First-principles data

At the r2SCAN level, a neutral As monovacancy (site 2 of 3) in monoclinic ordered GaP0.375As0.625 (space group P2) (supercell size: 32 atoms) shows a mean outward relaxation of the nearest neighbours around the defect of -0.216 Å and a greatest distance moved by any host atom of 0.733 Å.
According to r2SCAN, a neutral C monovacancy in monoclinic Hf2Nb2CN3 (space group P2/m) (supercell size: 32 atoms) has a mean outward relaxation of the nearest neighbours around the defect of 0.037 Å and a greatest distance moved by any host atom of 0.069 Å.
According to r2SCAN, a neutral Ti-on-Sc antisite defect (site 3 of 5) in tetragonal Sc12TiIn3 (space group P4/mmm) (supercell size: 32 atoms) has a mean outward relaxation of the nearest neighbours around the defect of -0.063 Å and a greatest distance moved by any host atom of 0.101 Å.
At the r2SCAN+rVV10 level, a neutral Ni-on-S antisite defect in rhombohedral MnNiSTe (space group R3m) (supercell size: 28 atoms) shows a mean outward relaxation of the nearest neighbours around the defect of -0.268 Å and a greatest distance moved by any host atom of 0.650 Å.
According to r2SCAN, a neutral Cd vacancy (site 3 of 3) in Mg2Cd5HgTe8 (space group Cm) (32-atom cell) has a mean outward relaxation of the nearest neighbours around the defect of -0.179 Å and a greatest distance moved by any host atom of 0.280 Å.
According to r2SCAN, a neutral Rh-on-vanadium antisite defect in tetragonal ZrVRh6 (space group P4/mmm) (supercell size: 32 atoms) has a mean outward relaxation of the nearest neighbours around the defect of 0.013 Å and a greatest distance moved by any host atom of 0.020 Å.
At the r2SCAN level, a neutral F monovacancy in double perovskite Cs2NaBiF6 (supercell size: 30 atoms) shows a mean outward relaxation of the nearest neighbours around the defect of 0.010 Å and a greatest distance moved by any host atom of 0.139 Å.
According to r2SCAN, a neutral Mg monovacancy (site 1 of 2) in monoclinic Mg2Zn4S5Se (space group Cm) (supercell size: 36 atoms) has a mean outward relaxation of the nearest neighbours around the defect of -0.058 Å and a greatest distance moved by any host atom of 0.095 Å.
At the r2SCAN+D3(BJ) level, a neutral Sb-on-S antisite defect in orthorhombic SbSBr (space group Pnma) (supercell size: 24 atoms) shows a mean outward relaxation of the nearest neighbours around the defect of 0.057 Å and a greatest distance moved by any host atom of 0.228 Å.
At the r2SCAN level, a neutral Cu-on-Zn antisite defect (next to 4 Ir and 8 Zn) in tetragonal Ir2CuZn5 (space group I4/mmm) (supercell size: 32 atoms) shows a mean outward relaxation of the nearest neighbours around the defect of -0.018 Å and a greatest distance moved by any host atom of 0.044 Å.
According to r2SCAN, a neutral Pd monovacancy in tetragonal PdCuIn4 (space group I422) (supercell size: 24 atoms) has a mean outward relaxation of the nearest neighbours around the defect of -0.062 Å and a greatest distance moved by any host atom of 0.067 Å.
At the r2SCAN level, a neutral Al-on-Mg antisite defect (14-fold site) in monoclinic CaMg8Al4 (space group C2/m) (supercell size: 26 atoms) shows a mean outward relaxation of the nearest neighbours around the defect of -0.025 Å and a greatest distance moved by any host atom of 0.092 Å.
According to r2SCAN, a neutral Ge monovacancy (site 3 of 4) in trigonal CaGe2 (space group P-3m1) (supercell size: 36 atoms) has a mean outward relaxation of the nearest neighbours around the defect of -0.137 Å and a greatest distance moved by any host atom of 0.142 Å.
According to r2SCAN, a neutral Si vacancy (site 1 of 3) in Ge3Si3N8 (space group Cc) (28-atom cell) has a mean outward relaxation of the nearest neighbours around the defect of 0.173 Å and a greatest distance moved by any host atom of 0.290 Å.
At the r2SCAN level, a neutral Ga-on-Te antisite (next to 1 Ga and 5 In) in In5Ga3Te8 (space group I4/mmm) (32-atom cell) shows a mean outward relaxation of the nearest neighbours around the defect of -0.217 Å and a greatest distance moved by any host atom of 0.470 Å.
According to r2SCAN, a neutral Al monovacancy in tetragonal RuPtAl2 (space group P4/mmm) (supercell size: 32 atoms) has a mean outward relaxation of the nearest neighbours around the defect of 0.005 Å and a greatest distance moved by any host atom of 0.056 Å.
According to r2SCAN, a neutral N monovacancy (site 1 of 5) in triclinic Ga6Al2N5As3 (space group P1) (supercell size: 32 atoms) has a mean outward relaxation of the nearest neighbours around the defect of -0.009 Å and a greatest distance moved by any host atom of 0.871 Å.
According to r2SCAN, a neutral Nb vacancy (site 3 of 3) in TaNb2C3 (space group C2/m) (36-atom cell) has a mean outward relaxation of the nearest neighbours around the defect of 0.035 Å and a greatest distance moved by any host atom of 0.125 Å.
At the r2SCAN level, a neutral Rb monovacancy in orthorhombic Rb2SnSb2 (space group Ibam) (supercell size: 30 atoms) shows a mean outward relaxation of the nearest neighbours around the defect of 0.009 Å and a greatest distance moved by any host atom of 0.271 Å.
At the r2SCAN level, a neutral Au-on-In antisite defect (9-fold site) in hexagonal Ni3AuIn2 (space group P-6m2) (supercell size: 36 atoms) shows a mean outward relaxation of the nearest neighbours around the defect of -0.011 Å and a greatest distance moved by any host atom of 0.033 Å.
According to r2SCAN, a neutral Se vacancy in Cu3FeSe4 (space group P-43m) (32-atom cell) has a mean outward relaxation of the nearest neighbours around the defect of 0.445 Å and a greatest distance moved by any host atom of 0.482 Å.
According to r2SCAN, a neutral Li-on-W antisite defect in tetragonal FrLiWO4 (space group I-4) (supercell size: 28 atoms) (remark: doubtful: the cell's symmetry or starting geometry may have kept it from a lower structure) has a mean outward relaxation of the nearest neighbours around the defect of -0.254 Å and a greatest distance moved by any host atom of 0.931 Å.
At the r2SCAN level, a neutral Ti monovacancy (4-fold site) in monoclinic Ti3SiO8 (space group Cm) (supercell size: 36 atoms) shows a mean outward relaxation of the nearest neighbours around the defect of 0.085 Å and a greatest distance moved by any host atom of 0.353 Å.
According to r2SCAN, a neutral Zn vacancy in BaAg10Zn2 (space group P-1) (26-atom cell) has a mean outward relaxation of the nearest neighbours around the defect of -0.030 Å and a greatest distance moved by any host atom of 0.110 Å.
At the r2SCAN level, a neutral Ta vacancy (site 2 of 3) in Ta3Cr5N4 (space group P4mm) (48-atom cell) (remark: doubtful: the cells may be in different spin or electronic states, so their differences needn't come from the stated change) shows a mean outward relaxation of the nearest neighbours around the defect of 0.048 Å and a greatest distance moved by any host atom of 0.205 Å.
According to r2SCAN, a neutral Al-on-Ta antisite defect in rhombohedral Ta2CoAl3 (space group R-3m) (supercell size: 24 atoms) has a mean outward relaxation of the nearest neighbours around the defect of 0.002 Å and a greatest distance moved by any host atom of 0.143 Å.
According to r2SCAN, a neutral Zn monovacancy (site 2 of 3) in orthorhombic HgZn2S3 (space group Pmm2) (supercell size: 48 atoms) has a mean outward relaxation of the nearest neighbours around the defect of -0.040 Å and a greatest distance moved by any host atom of 0.147 Å.
At the r2SCAN level, a neutral Sc monovacancy (site 2 of 3) in monoclinic YSc3In2N6 (space group C2) (supercell size: 36 atoms) shows a mean outward relaxation of the nearest neighbours around the defect of 0.171 Å and a greatest distance moved by any host atom of 0.185 Å.
According to r2SCAN, a neutral As-on-In antisite (site 3 of 5) in In7AlAs8 (space group Pmm2) (32-atom cell) has a mean outward relaxation of the nearest neighbours around the defect of -0.016 Å and a greatest distance moved by any host atom of 0.062 Å.
At the r2SCAN level, a neutral Pd monovacancy in monoclinic PdAu (space group C2/m) (supercell size: 36 atoms) shows a mean outward relaxation of the nearest neighbours around the defect of -0.035 Å and a greatest distance moved by any host atom of 0.066 Å.
At the r2SCAN+rVV10 level, a neutral S monovacancy (site 1 of 2) in trigonal NbMo3S2Se6 (space group P3m1) (supercell size: 36 atoms) shows a mean outward relaxation of the nearest neighbours around the defect of 0.058 Å and a greatest distance moved by any host atom of 0.151 Å.
According to r2SCAN, a neutral Ta vacancy in Ta2WCo9 (space group P4/mmm) (48-atom cell) (remark: doubtful: the cells may be in different spin or electronic states, so their differences needn't come from the stated change) has a mean outward relaxation of the nearest neighbours around the defect of -0.111 Å and a greatest distance moved by any host atom of 0.126 Å.